| Compound | Space group | Case | Theory | Remark | Result |
|---|---|---|---|---|---|
| aqueous cleavage of the Si-N bond of Si(OH)2-NH in the ring Si(OH)2NH(SiH2NH)2 (a cluster model of silicon nitride) by F⁻ | - | 3 additional explicit H₂O, etchant at 1 mol L⁻¹, associative reaction path | ωB97M-V/C-PCM//B3LYP-D4 | this method missed its lab check; in ωB97M-V/SMD it lies below a neighboring minimum, so is no barrier from that side | Gibbs free energy of TS3 (Si-N bond cleavage and H transfer) relative to the separated reactants at 25 °C 58.6 kJ mol⁻¹ |
| reaction cyclo[CCHCHCHCH]* → CHCHCHCHC* on Si-terminated tetragonal MoSi2(112) | - | - | rev-vdW-DF2 | not checked against measurements; the surface itself rearranges | reaction energy for separately adsorbed reactants and products -0.31 eV |
| bare Cu(111) versus methylated amorphous SiO2 (SiOCH model) with 2.8 Si-CH3 per nm² and 1.4 OH per nm² | - | initial uptake of (diisopropylamino)silane after the inhibitor aniline (100 Pa; a layer with a one-molecule gap in each cell wherever it stays), precursor gas at 10 Pa | transition-state theory on optB88-vdW//r2SCAN+rVV10 (no better than guessing on published processes) | r2SCAN+rVV10 missed its lab check on sticking probabilities; first steps on ideal surfaces, not a film's selectivity; one patch of a glass that a learned potential made; the slab may have a lower form; this approach missed its lab check on selectivity; uptake on Cu(111) is rough; uptake on SiOCH is rough | log10 uptake rate on Cu(111) minus log10 uptake rate on SiOCH at 150 °C 0.7; log10 uptake rate on Cu(111) minus log10 uptake rate on SiOCH at 250 °C 1.8; log10 uptake rate on Cu(111) minus log10 uptake rate on SiOCH at 350 °C 2.6 |
| gas-phase reaction Ru(MeCp)(dmpd) + NH3 → Ru(MeCp)(NH2) + Hdmpd | - | dmpd: 2,4-dimethylpentadienyl | transition-state theory on PBE0-D3(BJ) | not checked against measurements; the saddle lies below the separated products; the barrier from the reactants' complex may be much higher | log10 of the rate per molecule in s⁻¹ at a co-reactant partial pressure of 100 Pa and 200 °C -13.3; log10 of the rate per molecule in s⁻¹ at a co-reactant partial pressure of 100 Pa and 300 °C -9.2; log10 of the rate per molecule in s⁻¹ at a co-reactant partial pressure of 100 Pa and 400 °C -6.4 |
| antipolar orthorhombic (Pbca) HfO2 with La on 6.25% of the cation sites and compensating vacancies on 1.56% of the O sites, with the dopants filling adjacent cation planes in turn, normal to the polar phase's c axis | - | stress-free, Hf30La2O63 cell | r2SCAN+rVV10 | not checked against measurements | shortest lattice parameter of the pseudocubic cell 5.026 Å; intermediate pseudocubic lattice parameter 5.084 Å; largest of the three pseudocubic cell lengths 5.242 Å |
| gas-phase dissociative electron attachment e⁻ + GeHMeCl → GeHMe + Cl⁻ | - | - | B2GP-PLYP-D3(BJ)//ωB97X-D3(BJ) | not checked against measurements | 0 K thermochemical threshold energy -0.40 eV |
| NiSi | Pnma, #62 | isolated [100] nanowire with a diameter of 1.09 nm, made, longitudinal transport at 300 K, one 40-atom Ni20Si20 unit per period | PBEsol on rescaled r2SCAN geometries | not checked against measurements; partly reconstructed from the ideal cut | ballistic quantum conductance at ΔEF = -0.2 eV 3.57 G₀; ballistic quantum conductance at ΔEF = -0.1 eV 3.82 G₀; ballistic quantum conductance at ΔEF = +0.1 eV 3.77 G₀; ballistic quantum conductance at ΔEF = +0.2 eV 3.45 G₀ |
| Nb at the bcc Mo Σ11 (113)[1-10] symmetric tilt boundary | - | one segregated atom for every 0.99 nm² of boundary | DFT-r2SCAN | this method missed its lab check | segregation energy at the most stable site, relative to a substitutional site in bulk Mo (negative = favorable segregation) -0.57 eV |
| gas-phase dissociation TaCl4(NHMe) → TaCl4 + NHMe | - | - | PBE0-D3(BJ)//ωB97X-D3(BJ) | not checked against measurements | bond strength (BDE, 0 K) 3.37 eV |
| low quartz (SiO2) | - | Vac_O-As_Si complex, minimum-energy configuration at every charge state | DFT-HSE06 | not checked against measurements | hydrostatic strain-induced shift in formation energy for charge state q = -1 at ΔV/V = -1.5%, with EF at the valence band maximum 16 meV; hydrostatic strain-induced shift in formation energy for charge state q = -1 at ΔV/V = +1.5%, with EF at the valence band maximum -18 meV; strain-induced shift in formation energy under -2% in-plane biaxial strain on (001), q = -1, EF = E_VBM 41 meV; strain-induced shift in formation energy under +2% in-plane biaxial strain on (001), q = -1, EF = E_VBM -30 meV; ΔE_form (-1% strain, uniaxial stress ∥ [100], q = -1, EF at VBM, most stable orientation) -19 meV; ΔE_form (+1% strain, uniaxial stress ∥ [100], q = -1, EF at VBM, most stable orientation) -54 meV |
| reaction Rh(acac)3* + O* → Rh(CH3C(O)CHC(CH2)O)(acac)2* + OH* on Rh(111) precovered with 5.1 O per nm² | - | 1.57 nm² cell, acac: acetylacetonate | r2SCAN+rVV10//rev-vdW-DF2 | the same calculation in rev-vdW-DF2 missed its lab check on clean surfaces' barriers; the slab's lower magnetic state isn't used | activation energy Ea (reference: reactants adsorbed separately) 1.37 eV |
| InGaZnO4 in a low-density amorphous state at 4.75 g/cm³ | - | Ga atom (bonded to 4 O; 3.56 Å from the defect) at an O vacancy (charge +2; the missing O was bonded to 2 Ga and 1 Zn; nearest metals Ga at 2.5 Å, Ga at 2.9 Å, Zn at 3.0 Å, Ga at 3.6 Å and In at 3.8 Å) | LAK on r2SCAN geometries | such values missed their lab check; a learned potential made the glass; the sign means little, as η is near 1 | ⁷¹Ga quadrupole coupling constant (C_Q) -11.2 MHz |
| HCO* → CH* + O* on Pt(111) | - | - | harmonic transition-state theory on RPBE//rev-vdW-DF2 | - | log10 of the forward rate coefficient in s⁻¹ at 200 °C -12.9; log10 of the forward rate coefficient in s⁻¹ at 300 °C -8.6; log10 of the forward rate coefficient in s⁻¹ at 400 °C -5.7; 300 °C reverse rate constant per site at unit coverages, log10(k/s⁻¹) -1.2 |
| one Sn atom on free-standing monolayer 1H-NbS2 with one S vacancy in the upper face | - | at the transition state for passing through | rev-vdW-DF2 | - | h above the central plane of the sheet -0.39 Å; Bader effective charge of Sn, positive for electron loss 0.41 e; Hirshfeld magnetic moment of Sn 0.00 Bohr magnetons; net spin moment 0 Bohr magnetons; shortest tin–sulfur distance 2.36 Å; shortest tin–niobium distance 2.62 Å |
| amorphous mixed oxide of indium, gallium and zinc in the atomic proportions 5:1:6 | - | Zn atom (bonded to 4 O; 2.54 Å from the defect) at an O vacancy (charge +2; the missing O was bonded to 1 In and 3 Zn; nearest metals Zn at 2.0 Å, In at 2.3 Å, Zn at 2.4 Å, Zn at 2.5 Å and In at 3.6 Å) | LAK on r2SCAN geometries | such values missed their lab check; a learned potential made the glass | C_Q (e²qQ/h) of ⁶⁷Zn 28.2 MHz |
| B-Ta2O5 | C2/c | Pb on Ta's site, in the growth that favours it most, with chemical potentials relative to the elements of -2.27 eV for Pb and -8.07 eV for Ta | r2SCAN with HSE06 band edges | not checked against measurements | energy of formation for net charge +1 with the electron chemical potential at the VBM 3.58 eV; energy of formation for net charge -1 with the electron chemical potential at the VBM 4.91 eV; energy of formation for net charge -2 with the electron chemical potential at the VBM 8.42 eV; energy of formation for net charge -3 with the electron chemical potential at the VBM 11.50 eV; defect formation energy with EF halfway between the VBM and CBM 2.54 eV |
| dissociative electron ionisation of an isolated BeF2 molecule giving neutral BeF, F⁺ and 2 outgoing electrons | - | - | r2SCAN-D4//ωB97X-D3(BJ) | not checked against measurements | 0 K thermochemical threshold energy 24.50 eV |
| Mo(110) (clean) vs. a-SiO2 (4.1 OH nm⁻²) | - | initial uptake of Mo(CO)6 after the inhibitor pivalic acid (100 Pa; a layer with a one-molecule gap in each cell wherever it stays), precursor gas at 10 Pa | transition-state theory on r2SCAN+rVV10 (no better than guessing on published processes) | this method missed its lab check on sticking probabilities; first steps on ideal surfaces, not a film's selectivity; one patch of a glass that a learned potential made; the slab has a lower form; this approach missed its lab check on selectivity; uptake on Mo(110) is rough; uptake on SiO2 may be too high | log10 uptake rate on Mo(110) minus log10 uptake rate on SiO2 at 150 °C 12.7; log10 uptake rate on Mo(110) minus log10 uptake rate on SiO2 at 250 °C 11.0 |
| an extra Cu atom in hydrogenated amorphous silicon, with 10% H | - | charge 0, mean over cells' lowest sites | r2SCAN+rVV10 on r2SCAN geometries | not checked against measurements; a learned potential made the glass; charge or spin leaves the guest in some cells; the glass settled further in some cells | heat of solution relative to bulk Cu 0.13 eV; solution energy relative to an isolated Cu atom -4.00 eV |
| a bilayer of α-In2Se3 (fourfold side up) on α-In2Se3 (fourfold side down) in AbBcA BaCcB stacking | - | at +4% biaxial strain, sites lettered from the bottom, anions in capitals | rev-vdW-DF2 | not checked against measurements; rough, as the gap is nearly or fully closed | potential step (top vacuum minus bottom vacuum) 31.4 mV; rigid-layer shear (C) mode frequency 14.2 1/cm; interlayer breathing mode frequency in the rigid-layer approximation 22.4 1/cm; atom-averaged electrostatic potential of the upper layer minus that of the lower layer 32.9 mV |
| the gas-phase dissociative ionization e⁻ + TiCl2(NEtMe) → TiCl2 + NEtMe⁺ (rearranged) + 2 e⁻ | - | - | B2GP-PLYP-D3(BJ)//ωB97X-D3(BJ) | not checked against measurements | 0 K thermochemical threshold energy 8.68 eV |
| gas-phase dissociative ionization e⁻ + Hacac → CH3CCHC(O)CH3 + OH⁺ + 2 e⁻ | - | parent molecule: acetylacetone (enol) | PBE0-D3(BJ)//ωB97X-D3(BJ) | - | 0 K thermochemical threshold energy 18.07 eV |
| splitting of CHCHCHCCH* into CHCHCH* + CHC* on the mixed hafnium/nitrogen-terminated HfN(100) surface | - | - | harmonic transition-state theory on r2SCAN+rVV10//rev-vdW-DF2 | the same calculation in rev-vdW-DF2 missed its lab check on barriers; the program warned about an electronic state | log10 of the forward rate coefficient in s⁻¹ at 200 °C 6.2; log10 of the forward rate coefficient in s⁻¹ at 300 °C 7.2; log10 of the forward rate coefficient in s⁻¹ at 400 °C 8.0; 300 °C reverse rate constant per site at unit coverages, log10(k/s⁻¹) 7.7 |
| the gas-phase dissociative ionization e⁻ + GaHF → GaF⁺ + H + 2 e⁻ | - | - | r2SCAN-D4//ωB97X-D3(BJ) | not checked against measurements | 0 K thermochemical threshold energy 11.49 eV |
| Ru | Fm-3m | Cd on Ru's site at the intrinsic stacking fault on (111) | r2SCAN (VASP) | - | relaxation volume far from the fault 6.0 Å3 |
| acid dissociation [NiCl2(H2O)4] ⇌ [NiCl2(OH)(H2O)3]⁻ + H⁺ in water | - | - | ωB97M-V/SMD//B3LYP-D4 with no outer waters and a literature proton hydration energy | this method missed its lab check; the method's mean absolute error on like measurements is 4.1 log units | acid dissociation exponent at 25 °C 13.7; ΔrG⦵(25 °C) 78.0 kJ mol⁻¹ |
| an intermediate of the gas-phase oxidative addition Ru(chd)(CO)2 + H2 → RuH2(chd)(CO)2 | - | singlet, with both the old and the new bonds; chd: 1,3-cyclohexadiene | PBE0-D3(BJ)//ωB97X-D3(BJ) | not checked against measurements | H − H(separated reactants) at 298 K -73.3 kJ mol⁻¹ |
| perovskite-type BaSnO3 | - | (001)-oriented film under -3% biaxial strain, space group I4/mcm | DD-PBE0 on r2SCAN+rVV10 geometries | not checked against measurements | theoretical band gap 3.56 eV |
| the aqueous oxidation of the Si-Si bond of Si(SiH3)2(OH)-SiH3 (a cluster model of silicon) by HO2⁻ | - | no further explicit waters, etchant at 1 mol/L, multistep oxidation | LC-ωPBE-D3(BJ)/SMD//B3LYP-D4 | this method missed its lab check; with so few waters the separated reactants lie too high, so the etchant seems too reactive | relative Gibbs energy of the pre-reactive complex (25 °C, separated reactants as zero) -27.6 kJ mol⁻¹; free energy of TS1 (Si–O formation with H transfer) relative to the isolated reactants at 25 °C 17.2 kJ mol⁻¹; free energy of the adduct intermediate relative to the isolated reactants at 25 °C -16.1 kJ mol⁻¹; G_rel of TS2 (Si–O formation + Si–Si scission + O–O scission + H transfer, 25 °C, zero at isolated reactants) 0.0 kJ mol⁻¹; relative free energy of the product complex (PC) at 25 °C, with the sum of the isolated reactants set to zero -533.8 kJ mol⁻¹ |
| zinc-blende SiC | - | Si_i, 3C polytype, charge +1, spin 1/2, about Cs symmetry, nucleus: Si with 3 C at 1.75 to 1.95 Å and 4 Si at 2.14 to 2.48 Å, part of the defect and with the most spin | DFT-HSE06 | this charge is never the stable one; the state is in doubt | atomic spin population (Voronoi partitioning) 0.334 electrons; s contribution to the site's PAW-sphere spin magnetisation 0.064 electrons; p contribution to the site's PAW-sphere spin magnetisation 0.145 electrons; d-orbital spin population in the atom's PAW sphere 0.007 electrons |
| Ti–N bond scission by HF(aq) in the Ti(OH)3-NHTi(OH)3 cluster model of an oxidized Ti nitride surface | - | 3 additional explicit H₂O, etchant at 1 mol L⁻¹, path starting with binding of the new group at the metal center | ωB97M-V/SMD//B3LYP-D4 | this method missed its lab check; includes the metal's uptake of water; the metal may hold too few waters; forms with a further bridge, which can be much lower, were left out | relative Gibbs energy of the pre-reactive complex (25 °C, separated reactants as zero) -30.5 kJ mol⁻¹; relative Gibbs energy of TS1 (Ti-F formation, 25 °C, separated reactants taken as zero) -24.6 kJ mol⁻¹; ΔG(separated reactants → intermediate) at 25 °C, with the bond still intact and a new ligand other than water on the metal -49.3 kJ mol⁻¹; relative free energy of TS2 at 25 °C (Ti-N cleavage, separated reactants taken as zero) -26.9 kJ mol⁻¹; relative free energy of the product complex (PC) at 25 °C, with the sum of the isolated reactants set to zero -103.7 kJ mol⁻¹ |
| dissociative electron ionisation of an isolated AlOBr molecule giving neutral AlBr, O⁺ and 2 outgoing electrons | - | - | ωB97M-V//ωB97X-D3(BJ) | not checked against measurements | 0 K thermochemical threshold energy 17.99 eV |